Ta2Se [#129] was studied in r²SCAN+rVV10, where its interlayer slip barrier per unit area equals 7.86 meV Å⁻².
Within optB86b-vdW, ZrTeSe [#156] is found to have an interlayer slip barrier per unit area of 1.00 meV Å⁻².
Within r²SCAN+rVV10, BiSeI [#156] is found to have an interlayer slip barrier per unit area of 1.05 meV Å⁻².
Within r²SCAN+rVV10, Tl2C2O4 [P21/c] is found to have an interlayer slip barrier per unit area of 8.61 meV Å⁻² and a sliding energy barrier (higher value if there are two interlayer gaps) of 8.61 meV Å⁻².
HfS2 [#186] was studied in vdW-DF-cx, where its interlayer slip barrier per unit area equals 1.06 meV Å⁻² and its sliding energy barrier (higher value if there are two interlayer gaps) equals 1.06 meV Å⁻².
Within r²SCAN+D4, 1T-TiSe2 is found to have an interlayer slip barrier per unit area of 2.51 meV Å⁻² and a sliding energy barrier (higher value if there are two interlayer gaps) of 2.51 meV Å⁻².
Within optB88-vdW, Sc2CCl2 [R-3m] is found to have an interlayer slip barrier per unit area of 1.03 meV Å⁻² and a sliding energy barrier (higher value if there are two interlayer gaps) of 1.03 meV Å⁻².